DFT results

[DFT (r2SCAN)] orthorhombic ordered Mg0.25Hg0.25Zn0.5Te [Aem2]: direction-averaged hole mass m_h (harmonic mean) = 0.261 m0, ΔE relative to the I-42m configuration = -3.159 meV/atom
[DFT-PBEsol] Sn3Cd3SSe5 [P3m1]: direction-averaged hole mass m_h (harmonic mean) = 0.851 m0
[DFT (LDA)] trigonal Pb2BaTe3 [P-3m1]: direction-averaged hole mass m_h (harmonic mean) = 0.302 m0, optical transition energy (median) = 2.712 eV
[DFT (r2SCAN)] trigonal ordered SnS0.2Se1.8 [P3m1]: direction-averaged hole mass m_h (harmonic mean) = 0.587 m0
[DFT (r2SCAN)] orthorhombic carbon dioxide [Cmce]: direction-averaged hole mass m_h (harmonic mean) = 2.698 m0
[DFT-PBEsol] tetragonal Ca2Sr2Sb2S [I4/mmm], [001], [110] shear strain component = +4.5%: direction-averaged hole mass m_h (harmonic mean) = 0.309 m0, strain energy = 3.790 meV/atom, shear component of the stress tensor = 0.843 GPa
[r2SCAN+D3(BJ)] C12H4F4Cl2Se2 [P-1], -1.5% uniaxial strain along [010] (remark: doubtful): direction-averaged hole mass m_h (harmonic mean) = 1.035 m0
[GLLB-SC] orthorhombic ordered GeSe0.5Te0.5 [Pmn2_1]: direction-averaged hole mass m_h (harmonic mean) = 0.234 m0
[r2SCAN+D3(BJ)] AgGaP2Se6 [P-31c], -1% biaxial strain in the (0001) plane (remark: doubtful): direction-averaged hole mass m_h (harmonic mean) = 0.918 m0
[DFT (r2SCAN)] rhombohedral ScSbY2O6 [R3] (remark: doubtful): direction-averaged hole mass m_h (harmonic mean) = 4.901 m0
[rVV10] triclinic C7H5NO5 [P-1], biaxial ε_∥ = -1.5%, (001) plane: direction-averaged hole mass m_h (harmonic mean) = 2.471 m0, strain energy = 0.376 meV/atom, avg. in-plane stress (+ = tension) = -0.438 GPa
[DFT (LDA)] monoclinic C10H4Br2N4S4 [P2_1/c]: direction-averaged hole mass m_h (harmonic mean) = 1.080 m0
[DFT-PBEsol] cubic YbKBr3 [Pm-3m] (remark: doubtful): direction-averaged hole mass m_h (harmonic mean) = 1.281 m0
[DFT-PBEsol] CF-type monocalcium aluminate, at 16 GPa: direction-averaged hole mass m_h (harmonic mean) = 1.282 m0
[LAK] trigonal AlIn2N3 [P3m1], uniaxial [0001] strain of +1%: direction-averaged hole mass m_h (harmonic mean) = 0.411 m0
[rVV10] monoclinic C2H2N4O12 [P2_1/c], biaxial ε_∥ = -2.4%, (010) plane: direction-averaged hole mass m_h (harmonic mean) = 3.064 m0, strain energy = 1.075 meV/atom, avg. in-plane stress (+ = tension) = -0.694 GPa
[AM05+U] trigonal V2MnBaK2O8 [P-3m1] (remark: doubtful): direction-averaged hole mass m_h (harmonic mean) = 4.415 m0
[rev-vdW-DF2] tetragonal MgGeO2 [I4mm]: direction-averaged hole mass m_h (harmonic mean) = 1.023 m0
[r2SCAN+D3(BJ)] monoclinic AlGaInTe3 [Cm]: direction-averaged hole mass m_h (harmonic mean) = 0.657 m0
[r2SCAN+rVV10] triclinic C4H16B5NO11 [P1], biaxial ε_∥ = -1.5%, (001) plane (remark: doubtful): direction-averaged hole mass m_h (harmonic mean) = 7.114 m0
[PBEsol+U] monoclinic ordered CuIn0.5Al0.5O2 [P2/m], biaxial ε_∥ = +0.5%, (100) plane (remark: doubtful): direction-averaged hole mass m_h (harmonic mean) = 2.442 m0
[TASK] tetragonal In2AgPSe2 [I-4m2]: direction-averaged hole mass m_h (harmonic mean) = 0.287 m0
[DFT-PBEsol] tetragonal Mg4BeSe5 [I-4]: direction-averaged hole mass m_h (harmonic mean) = 0.464 m0
[rev-vdW-DF2] monoclinic HgN6 [P2_1/c], biaxial ε_∥ = -0.75%, (100) plane: direction-averaged hole mass m_h (harmonic mean) = 2.413 m0, strain energy = -0.067 meV/atom, avg. in-plane stress (+ = tension) = -0.015 GPa
[PBEsol+D3(BJ)] monoclinic C6H2Cl2O4 [P2_1/c], at 1.5 GPa: direction-averaged hole mass m_h (harmonic mean) = 1.858 m0
[r2SCAN+rVV10] rhombohedral CIn4Cl6O [R3m] (remark: doubtful): direction-averaged hole mass m_h (harmonic mean) = 1.124 m0
[HSE06+D3(BJ)] C2N2O6S2 [C2/c], at 1.5 GPa (remark: doubtful): direction-averaged hole mass m_h (harmonic mean) = 7.538 m0
[DFT (r2SCAN)] hexagonal ScRbS2 [P6_3/mmc]: direction-averaged hole mass m_h (harmonic mean) = 0.617 m0
[r2SCAN+rVV10] PbBi2Te2Se2 [P2/m], -1.5% uniaxial strain along [100]: direction-averaged hole mass m_h (harmonic mean) = 0.203 m0, strain energy = 1.179 meV/atom, longitudinal stress in uniaxial tension (+) or compression (−) = -0.752 GPa
[DFT (LDA)] trigonal Sn4HfSe10 [P-3m1]: direction-averaged hole mass m_h (harmonic mean) = 0.735 m0
[DFT (LDA)] spinel ZnGa2O4 [Fd-3m], +1.6% uniaxial strain along [001] (remark: doubtful): direction-averaged hole mass m_h (harmonic mean) = 1.614 m0
[r2SCAN+D4] triclinic C10H24Cu2N4O8 [P-1], at 2 GPa (remark: not the ground state; doubtful): direction-averaged hole mass m_h (harmonic mean) = 2.806 m0